compound, space group, system, method, result
SrCuScTe2S, "Cmcm, #63", conduction electrons, HSE06 + SOC, Seebeck coefficient at 300 K (doping 1e+18 per cm³) -396 μV/K; Seebeck coefficient at 300 K (doping 1e+19 per cm³) -207 μV/K; Seebeck coefficient at 300 K (doping 1e+20 per cm³) -68 μV/K
stannite Cu2CdSiTe4, I-42m, holes, HSE06 + SOC, Seebeck coefficient at 300 K (doping 1e+18 per cm³) 435 μV/K; Seebeck coefficient at 300 K (doping 1e+19 per cm³) 241 μV/K; Seebeck coefficient at 300 K (doping 1e+20 per cm³) 89 μV/K; Seebeck coefficient at 300 K (doping 1e+21 per cm³) 30 μV/K
tetragonal TlInSe2, "I4/mcm, #140", -, r2SCAN and r2SCAN+rVV10, static permittivity 29.1
wurtzite-derived Zn3MoN4, -, -, DFT-r2SCAN, band edge's slope at 300 K (conduction edge at a fixed lattice) -0.19 meV/K; band edge's zero point shift (conduction edge at a fixed lattice) -128 meV; band edge's shift at 300 K (conduction edge at a fixed lattice) -161 meV